Computed values

- silanol-terminated SiO2(101) in the α-cristobalite structure, αOH = 4.9 OH/nm² (single silanols only), reaction O-H* + Si(nPr)Cl3 → O-SiCl3* + C3H8 (first ligand exchange), periodic surface cell, 1.63 nm²: ωB97M-V//r2SCAN+rVV10 (remark: r2SCAN+rVV10 missed its lab check on barriers) energy barrier measured from the adsorbed state 2.11 eV, apparent activation energy (TS relative to the separated reactants) 1.48 eV, reverse barrier from the adsorbed products 3.08 eV, overall kinetic barrier for reaction and desorption (largest cumulative climb between any state and a later one) 2.11 eV